Simulation summary

compound	symmetry	case	theory	remark	result
CoNiAg2	P-6m2	-	DFT (LDA)	-	density of states within about 0.2 eV of the Fermi energy 1.220 states/eV per atom; spin polarization ratio near the Fermi energy -64.10 %; largest atomic spin magnetic moment 1.743 μB
Rh<sub>2</sub>CoPtAl<sub>4</sub>	#166	-1% biaxial strain in the (0001) plane	DFT-HSE06	-	density of states within about 0.2 eV of the Fermi energy 0.140 states/eV per atom; spin polarization ratio near the Fermi energy 25.70 %; largest atomic spin magnetic moment 1.653 μB
Cr<sub>7</sub>Ir	#123	on the lattice of Co7Ir	DFT-PBEsol	-	density of states within about 0.2 eV of the Fermi energy 1.167 states/eV per atom
Sc<sub>2</sub>SbSe	#166	-2.4% biaxial strain in the (11-20) plane	DFT (LDA)	-	density of states within about 0.2 eV of the Fermi energy 0.494 states/eV per atom; avg. Fermi velocity v<sub>F</sub> 4.835 10⁵ m/s
SrTaO<sub>2</sub>	#12	on the lattice of CaTaO2	DFT-r2SCAN	-	density of states within about 0.2 eV of the Fermi energy 0.354 states/eV per atom
Cu<sub>5</sub>SnSi	#123	-2% uniaxial strain along [110]	DFT-PBEsol	-	density of states within about 0.2 eV of the Fermi energy 0.284 states/eV per atom; E<sub>strain</sub> 1.691 meV/atom; uniaxial normal stress (compression negative) -1.931 GPa
ScNi<sub>4</sub>Zn	#216	+1.5% biaxial strain in the (001) plane	DFT-r2SCAN	-	density of states within about 0.2 eV of the Fermi energy 0.598 states/eV per atom; E<sub>strain</sub> 4.233 meV/atom; mean in-plane stress (negative in compression) 3.550 GPa
Ta3NbRu4	I4/mmm	-0.8% uniaxial strain along [110]	DFT-PBEsol	-	density of states within about 0.2 eV of the Fermi energy 0.798 states/eV per atom; E<sub>strain</sub> 1.025 meV/atom; uniaxial normal stress (compression negative) -2.671 GPa
Sc<sub>2</sub>TaCo	#44	+1% biaxial strain in the (010) plane	HSEsol	-	density of states within about 0.2 eV of the Fermi energy 0.454 states/eV per atom; avg. Fermi velocity v<sub>F</sub> 4.593 10⁵ m/s; E<sub>strain</sub> 3.041 meV/atom; mean in-plane stress (negative in compression) 2.715 GPa
Sc2ZrPd	P4/mmm	+1% biaxial strain in the (001) plane, other dimensions held	DFT (LDA)	-	density of states within about 0.2 eV of the Fermi energy 1.165 states/eV per atom; avg. Fermi velocity v<sub>F</sub> 2.904 10⁵ m/s
CeSF	P63/mmc	-	PBEsol+SOC	-	density of states within about 0.2 eV of the Fermi energy 2.867 states/eV per atom; largest atomic spin magnetic moment 0.842 μB; largest magnitude of the atomic orbital moment μ<sub>L</sub> 0.923 μB
SrPdPb3	I4mm	on the lattice of SrPdSn3	AM05	doubtful	density of states within about 0.2 eV of the Fermi energy 0.318 states/eV per atom
AgCuAl<sub>3</sub>	#44	on the lattice of NiCuAl3	DFT-PBEsol	-	density of states within about 0.2 eV of the Fermi energy 0.365 states/eV per atom
Ca2Pd6Ga	C2/m	-1% uniaxial strain along [100]	DFT-PBEsol	-	density of states within about 0.2 eV of the Fermi energy 0.380 states/eV per atom; E<sub>strain</sub> 0.645 meV/atom; uniaxial normal stress (compression negative) -1.156 GPa
YPt<sub>7</sub>	#225	-	DFT-r2SCAN	doubtful	density of states within about 0.2 eV of the Fermi energy 0.954 states/eV per atom
VMoO2	R-3m	-	SOGGA	-	density of states within about 0.2 eV of the Fermi energy 0.568 states/eV per atom; avg. Fermi velocity v<sub>F</sub> 3.851 10⁵ m/s